{"compound": "wurtzite AlN", "system": "point defect Zr_Al", "method": "HSE06", "distance between Zr and its nearest neighbor N in the 0 charge state [Å]": 2.04, "displacement of Zr from the lattice site in charge state 0 [Å]": 0.23, "distance between Zr and its nearest neighbor N in the -1 charge state [Å]": 2.13, "displacement of Zr from the lattice site in charge state -1 [Å]": 0.36}
{"compound": "YAl3N4", "space_group": "Cm", "system": "Zr on Al's site, an ordered alloy, on the 2a site with 4 N neighbours at a mean 1.95 Å", "method": "DD-RSH-CAM", "distance between Zr and its nearest neighbor N in the +1 charge state [Å]": 2.01, "displacement of Zr from the lattice site in charge state +1 [Å]": 0.17, "distance between Zr and its nearest neighbor N in the 0 charge state [Å]": 2.08, "displacement of Zr from the lattice site in charge state 0 [Å]": 0.21}